DFT results

Ga3K3S2SeTe3 (space group No. 1) | r2SCAN+D3(BJ) | shear modulus (Hill average) 16.99 GPa | Young's modulus (Hill average) 43.85 GPa | Poisson's ratio (Hill average) 0.291
AlB2-type B2Nb | MN15-L | density of states within about 0.4 eV of the Fermi level 0.334 states/eV per atom